Task: estimate the HSE06//r2SCAN+rVV10 result for the reaction HF(g) → F(surface) + 1/2 H2(g) on initially bare GaN(10-10), after adsorbing 6.1 F per nm² (0.99 nm² cell) (remark: not checked against measurements; a rebuilt layer, which a real surface needn't reach).
Answer: mean reaction energy (from zero up to this coverage) -0.27 eV

Q: What does transition-state theory on r2SCAN+rVV10 give for the reaction O-H* + SiHCl3 → O-SiCl3* + H2 on a-Al2O3 slab with 7.2 surface OH per nm² (1.11 nm² cell, gas at 10 Pa) (remark: this method missed its lab check on sticking probabilities; a higher saddle may lie on the way; includes a surface proton's move; one patch of a glass that a learned potential made; other bonds change too; the slab has a lower form; with estimated vibrations)?
A: The log10 of the prefactor of the reaction from the adsorbed state in s⁻¹ (250 °C) is 12.9 and the log10 of the rate constant of the reaction from the adsorbed state in s⁻¹ (250 °C) is 7.7.

Task: estimate the HSE06 (partly with r2SCAN force constants) + T-matrix and Boltzmann transport result for the Nb_C defect in carbon (Fd-3m) (charge +1, Nb relaxed off the site, no free-carrier scattering, 1e20 defects/cm³) (remark: the same calculation in r2SCAN missed its lab check on dopants that give free carriers; from a small supercell, whose images affect the defect strongly).
Answer: lattice thermal conductivity at 200 K 774 W/(m K), lattice thermal conductivity at 400 K 415 W/(m K) and lattice thermal conductivity at 600 K 372 W/(m K)

Task: estimate the r2SCAN ΔSCF on r2SCAN+rVV10 geometries result for a C atom (bonded to H and 2 C, and to Ta of the surface; C-C 1.44 to 1.52 Å, C-surface Ta 2.37 Å; one of 4 alike) of intact adsorbed aniline on bare, distorted (100) surface of cubic TaN (coverage 0.65 per nm²) (remark: its lab check passed, but had no case like this; the thin slab distorts; the surface is metastable, as it has a lower form; the slab is probably too thin, so it may be 0.4 eV off).
Answer: core-level C 1s binding energy (from the Fermi level, calibrated to one measured line) 284.40 eV

Task: estimate the ωB97X-D3(BJ) result for the reactant complex of the gas-phase abstraction WH2Cp2 + NH2 → WHCp2 + NH3 (doublet).
Answer: W-H distance (bond that the reaction breaks) 1.70 Å, W-H Mayer bond order (bond that the reaction breaks) 0.90, N-H distance (bond that the reaction forms) 3.10 Å and N-H Mayer bond order (bond that the reaction forms) 0.00

Q: What does binary-encounter-Bethe (BEB) theory on Hartree-Fock orbitals with an ωB97M-V threshold give for gaseous NF3 (name: nitrogen trifluoride) (remark: not checked against measurements)?
A: The total electron-impact ionization cross section at 200 eV is 4.19 Å², the total electron-impact ionization cross section at 500 eV is 2.86 Å² and the total electron-impact ionization cross section at 1000 eV is 1.85 Å².

Task: estimate the LDA result for polar orthorhombic HfO2 with Ce substituting for 12.5% of the cations (stress-free, one quasi-random Hf28Ce4O64 cell, single domain, axis 1 the long one and 3 along the polarization as counted from fluorite) (remark: not checked against measurements).
Answer: elastic constant C11 396 GPa, elastic constant C22 401 GPa, elastic constant C33 391 GPa, elastic constant C23 147 GPa, elastic constant C13 140 GPa and elastic constant C12 167 GPa

Q: What does r²SCAN give for a Ga atom (bonded to 4 O; 3.96 Å from the defect) at an O vacancy holding one H (charge +1; as H on metal; the missing O was bonded to 3 In and 1 Ga; nearest metals In at 2.1 Å, Ga at 2.1 Å, In at 2.4 Å, In at 2.6 Å and In at 3.3 Å) in non-crystalline In-Ga oxide of metal composition In:Ga = 2:1 (remark: such values missed their lab check; a learned potential made the glass; the sign means little, as η is near 1)?
A: The quadrupole coupling C_Q of ⁷¹Ga is -11.5 MHz and the field-gradient asymmetry η is 0.98.

Q: What does r2SCAN+rVV10//rev-vdW-DF2 give for CHCCHC* on O-precovered Ir(111), 5.8 O nm⁻² (1.03 nm² cell) (remark: the same calculation in rev-vdW-DF2 missed its lab check on clean surfaces)?
A: The formation energy (against CH4(g) and H2(g)) is 5.60 eV and the change in adsorption energy from the clean surface (positive if weaker) is 1.04 eV.

Task: estimate the optB88-vdW//rev-vdW-DF2 result for CHC(C)NH2* → CC(C)NH2* + H* on Co(0001) (remark: the same calculation in rev-vdW-DF2 missed its lab check).
Answer: activation barrier from the adsorbed reactant 0.70 eV

Q: What does HSE give for the O_C-As_Si associate in 4H-silicon carbide (4H polytype, charge +2, spin 1/2, on the hexagonal site of C and the quasi-cubic site of Si, about Cs symmetry, nucleus: C with 4 Si at 1.87 to 1.89 Å, 4.64 Å from the atom with the most spin)?
A: The principal ¹³C hyperfine value (smallest in size) is 9.71 MHz, the principal ¹³C hyperfine value (middle in size) is 9.85 MHz, the principal ¹³C hyperfine value (largest in size) is 16.9 MHz and the core-polarization part of the isotropic ¹³C hyperfine coupling is -2.34 MHz.

Q: What does rev-vdW-DF2 give for the reaction NbH2(Cp)* → NbH(Cp)* + H* on Si-terminated NbSi2(10-12) (remark: this method missed its lab check; the surface itself rearranges)?
A: The activation barrier from the adsorbed reactant is 0.25 eV.

Q: What does rev-vdW-DF2 give for solid Co(C8H8)(C5H5) (C8H8 has SMILES C1=CC=CC=CC=C1) (molecular crystal, space group P21/c, 4 formula units per primitive cell) (remark: this method missed its lab check on differences between like compounds; this functional's sublimation energies depend on the pseudopotentials)?
A: The static sublimation energy (no vibrations) is 97.5 kJ/mol, the sublimation enthalpy at 298 K (estimated as the static energy minus 2RT) is 92.5 kJ/mol, the energy to separate the crystal into unrelaxed molecules is 98.3 kJ/mol and the energy change of a free molecule on relaxing from its shape in the crystal is -0.8 kJ/mol.

Task: estimate the CCSD(T)//PBE0-D3(BJ) result for the gas-phase reaction BBr3(NH2Me) → BBr3 + MeNH2.
Answer: bond dissociation enthalpy at 298 K 140.9 kJ/mol

Task: estimate the r²SCAN result for the As_N defect in wurtzite aluminum nitride (remark: this charge state isn't settled).
Answer: distance from the As atom to its nearest neighbour, N (charge +3) 2.00 Å and displacement of the As atom from the lattice site (charge +3) 0.52 Å

Task: estimate the r2SCAN + T-matrix and Boltzmann transport result for the S_As defect in cubic boron arsenide (F-43m) (charge +1, no free-carrier scattering, 1e20 defects/cm³) (remark: this method missed its lab check on dopants that give free carriers).
Answer: mean phonon-defect scattering rate (1.5 THz) 0.082 ns⁻¹, mean phonon-defect scattering rate (2 THz) 0.25 ns⁻¹, mean phonon-defect scattering rate (3 THz) 1.3 ns⁻¹, mean phonon-defect scattering rate (4 THz) 5.1 ns⁻¹, mean phonon-defect scattering rate (6 THz) 35 ns⁻¹ and mean phonon-defect scattering rate (8 THz) 53 ns⁻¹